Simulation summary

We ran PBEsol on Ca2CoO3 (space group Immm) (with the lattice vectors of Ca2MnO3) and found that its density of states within about 0.4 eV of the Fermi level is 0.676 states/eV per atom and its largest spin moment on one atom is 2.474 μB.
When UAu2Sn (space group R-3m) (+2.25% [1-100] uniaxial strain) is calculated with PBEsol, the density of states within about 0.4 eV of the Fermi level is 1.726 states/eV per atom, the largest spin moment on one atom is 2.036 μB, the energy relative to the unstrained cell is 1.763 meV/atom and the uniaxial stress, positive in tension is 1.066 GPa.
When Ti15Al6Bi2As (space group Fmmm) (with the lattice vectors of Ti15In6Bi2As) is calculated with PBEsol, the density of states within about 0.4 eV of the Fermi level is 0.982 states/eV per atom.
When NbCo6Cu5 (space group Cmmm) is calculated with r²SCAN (remark: doubtful: it relaxed to a cell whose proportions differ from the given one's by over 8%), the density of states within about 0.4 eV of the Fermi level is 0.674 states/eV per atom, the spin polarisation near the Fermi level is -40.00 %, the shear modulus (Hill average) is 52.77 GPa, the Young's modulus (Hill average) is 143.8 GPa, the largest spin moment on one atom is 1.818 μB and the Poisson's ratio (Hill average) is 0.363.
We ran OFR2 on Zr3TaSe8 (space group R-3m) and found that its density of states within about 0.4 eV of the Fermi level is 0.336 states/eV per atom.
When TaMnRh2 (space group P4/mmm) is calculated with PBEsol, the density of states within about 0.4 eV of the Fermi level is 0.862 states/eV per atom, the spin polarisation near the Fermi level is 28.28 %, the shear modulus (Hill average) is 82.83 GPa, the Young's modulus (Hill average) is 221.3 GPa, the elastic constant C11 is 317.8 GPa and the elastic constant C12 is 147.3 GPa.
We ran BEEF-vdW on VFe2C (space group Pna2_1) and found that its density of states within about 0.4 eV of the Fermi level is 0.913 states/eV per atom, its spin polarisation near the Fermi level is -21.40 % and its largest spin moment on one atom is 1.074 μB.
We ran vdW-DF2 on HfWSi2C4 (space group P3m1) (P3m1-ordered, unlike-pair fraction 30%) and found that its density of states within about 0.4 eV of the Fermi level is 0.331 states/eV per atom.
We ran LDA on ordered Ge0.5Si0.5C (space group P3m1) and found that its density of states within about 0.4 eV of the Fermi level is 0.161 states/eV per atom.
When Ge3Si2C (space group P3m1) (under 8 GPa pressure) is calculated with LDA, the density of states within about 0.4 eV of the Fermi level is 0.148 states/eV per atom.
We ran HISS on Mn3Pt5 (space group P2/m) and found that its density of states within about 0.4 eV of the Fermi level is 0.330 states/eV per atom and its largest spin moment on one atom is 4.404 μB.
We ran PBEsol on Lu2Co3NiSi4 (space group I2_12_12_1) and found that its density of states within about 0.4 eV of the Fermi level is 0.640 states/eV per atom and its energy relative to the C222 order is 2.336 meV/atom.